Calculated properties

[DFT (PBEsol)] Ca2Co4B4ON (Cmmm), under uniaxial strain of -1.2% in the [100] direction: density of states N(E) averaged over approximately EF ± 0.4 eV = 0.516 states/eV per atom, elastic strain energy = 1.489 meV/atom, uniaxial stress σ (positive in tension) = -4.075 GPa
[optB86b-vdW] Y3PS2 (P-3m1): density of states N(E) averaged over approximately EF ± 0.4 eV = 0.384 states/eV per atom